Calculated properties

We ran PET-OMAD-S (machine-learned potential) on Al2Cu4Rh4Nb5Ti (space group Fmm2) and found that its ΔH_f is -0.3 eV/atom. When CeH2P2O6 (space group P-3m1) is calculated with r2SCAN+D4, the ΔH_f is -2.3 eV/atom. When ReWSSe3 (space group Pmn2_1) is calculated with HSE06+D3(BJ) (remark: doubtful: it includes the strain energy of another functional's geometry), the ΔH_f is -0.4 eV/atom. When a freestanding sheet of Ga2SeS (space group R3m) (1-layer slab) is calculated with r2SCAN+D3(BJ), the ΔH_f is -0.7 eV/atom. We ran PBEsol on Nb3Ti4 (space group I4/mmm) and found that its ΔH_f is 0.0 eV/atom. We ran PBEsol on Nb3Sc2C4 (space group C2/m) and found that its ΔH_f is -0.7 eV/atom. We ran PBEsol on CaMgW2O8 (space group I-4) and found that its ΔH_f is -2.5 eV/atom. When GaTa4TeSe3S4 (space group R3m) is calculated with PBEsol, the ΔH_f is -0.9 eV/atom.